At the r2SCANh level, Sn4GeSbI (Fdd2) shows a net magnetic moment of 0.0 μB per atom.

At the r2SCAN meta-GGA level, the (1 1 0) face of RuB (I41md) shows a surface energy of 2.7 J/m².

According to r2SCAN meta-GGA, SnB12Cl12 (R3) has a net magnetic moment of 0.0 μB per atom.

At the Boltzmann equation in PET-MAD, on a structure that the potential relaxed and DFT didn't level, RbAgCdTe2 (Pnma) (temperature: 300) shows a share of the lattice thermal conductivity that is tunnelling between modes at 300 K by the Boltzmann equation in a learned potential of 25.22 %, a share of the heat-carrying phonons' scattering that is by four-phonon collisions at 300 K by the Boltzmann equation in a learned potential of 14.5 %, a free path beyond which half of the heat is carried at 300 K by the Boltzmann equation in a learned potential of 9.4 nm, a lattice thermal conductivity along a at 300 K by the Boltzmann equation in a learned potential of 0.38 W/(m K), a lattice thermal conductivity along b at 300 K by the Boltzmann equation in a learned potential of 0.50 W/(m K) and a lattice thermal conductivity along c at 300 K by the Boltzmann equation in a learned potential of 0.40 W/(m K).

According to r2SCAN meta-GGA, Cs2BaW2O8 (R-3m) has a formation energy of -2.6 eV per atom.

According to r2SCAN meta-GGA, CaNiAl4As2 (R-3m) has a bulk modulus of 78 GPa.

According to r2SCAN meta-GGA, Ti6SiN4 (Cmcm) has a volume of 11 Å³ per atom.

According to HSE06 hybrid DFT, GaCrF6 (R-3) (temperature: 300) (remark: without scattering by spins) has a lattice thermal conductivity in its best direction at 300 K by the Boltzmann equation in HSE06 of 11.12 W/(m K), a mean lattice thermal conductivity with one isotope of each element at 300 K by the Boltzmann equation in HSE06 of 8.74 W/(m K), a lattice thermal conductivity along a at 300 K by the Boltzmann equation in HSE06 of 7.52 W/(m K), a lattice thermal conductivity along b at 300 K by the Boltzmann equation in HSE06 of 7.52 W/(m K) and a lattice thermal conductivity along c at 300 K by the Boltzmann equation in HSE06 of 11.12 W/(m K).

According to HSEsol, Na2BiTi2TaO3F12 (Cc) has a calculated band gap with spin-orbit coupling of 5.11 eV, a density of 4.45 g/cm³ and an energy above competing phases of 28 meV/atom.

According to r2SCAN meta-GGA, Mn7Ni4Al5 (P4mm) (remark: metallic, and in good metals electrons carry most of the heat) has a Debye mean of the sound speeds of 3.85 km/s, a highest sound speed in any direction of 6.45 km/s, a lowest sound speed in any direction of 2.47 km/s, an acoustic impedance of a polycrystal of 35.7 MRayl and a least lattice thermal conductivity at 300 K by Cahill's model of 1.12 W/(m K).

According to r2SCAN meta-GGA, the (10-13) face of MgRhGa (P-3m1) has a surface energy of 1.0 J/m².

According to r2SCAN meta-GGA, the (110) surface of YZrPd6 (Fm-3m) has a work function of 4.0 eV.